DFT results

crystal	space group	method	calculated energy gap [eV]
Bi2BrCl	Cm	DFT-HSE06	1.11
MgBeIn2Te5	#1	DD-r2SCANH with spin-orbit coupling	2.10
Na2CuBi	#63	DFT-r2SCAN	0.65
SrC2-II	-	DFT-HSE06	3.48